Simulation summary

## AgBiS (P1), at 8 GPa
DFT (r2SCAN) results
volume: 21.0 Å³ per atom

## Mg₅SSeTe₃ (R3m)
MACE-MPA-0 (machine-learned potential) results
volume: 30.6 Å³ per atom

## PbFe₂F₆ (P3̄1m)
DFT-PBEsol results
volume: 14.5 Å³ per atom

## TiFe₆Ge₄Si₂ (P6/mmm), -1.5% uniaxial strain along [1-100]
PET-OMat-S (machine-learned potential) results
volume: 12.8 Å³ per atom